According to r2SCAN meta-GGA, Ca2Pd2In (space group Immm) (on the lattice of Ca2Pd2Ag) has an electron-phonon coupling constant λ of 0.301 and an electrons' mean free path at 300 K of 10.26 nm.

At the r2SCAN meta-GGA level, In4AlAs3Sb2 (space group R3m) shows a density of states within about 0.2 eV of the Fermi level of 0.030 states/eV per atom.

At the DFT (PBEsol) level, VCuGa2 (space group P4/mmm) shows a lowest optical phonon at the zone centre (negative if imaginary) of 150.9 cm⁻¹, a resistivity from phonons at 300 K (in the basal plane) of 9.295 μΩ cm, a resistivity from phonons at 300 K (along c) of 7.851 μΩ cm, an electron-phonon coupling constant λ of 0.116 and an electrons' mean free path at 300 K of 20.45 nm.

At the DFT (PBEsol) level, tetragonal Ba2Lu2O5 (space group P4/mmm, tetragonal) (+1.5% biaxial strain in the (001) plane) shows an energy relative to the unstrained cell of 5.552 meV/atom and a mean in-plane stress, positive in tension of 3.499 GPa.

According to DFT (PBEsol), ZnCdAl4O8 (space group C2/m) has an energy of formation of -2.43 eV per atom.

At the r2SCAN meta-GGA level, HfMoZrCN2 (space group Cmcm) (at 4 GPa) shows a volume of 11.4 Å³ per atom.

At the DFT (PBEsol) level, BaAuAgGe2 (space group I-4m2) shows a volume of 22.1 Å³ per atom.

According to DFT (PBEsol), La6Ti3O2 (space group I4/mmm) has an elastic constant C33 of 51.84 GPa, an elastic constant C44 of 14.08 GPa, a Poisson's ratio (Hill average) of 0.238, a longitudinal speed of sound in a polycrystal of 3.134 km/s, a transverse speed of sound in a polycrystal of 1.838 km/s and an elastic Debye temperature of 208.7 K.